DFT results

| Formula | Symmetry | Theory | Mean atomic volume [Å³ per atom] |
|---|---|---|---|
| NbPd | C2/m | r2SCAN+SOC | 16.4 |
| Mg4IrCu | P4/mmm | PET-OMat-S (machine-learned potential) | 17.2 |
| ScPdCu<sub>3</sub>Ni | R3m | PET-OMat-S (machine-learned potential) | 13.5 |
| PdAg<sub>2</sub> | Pnma | r2SCAN | 16.6 |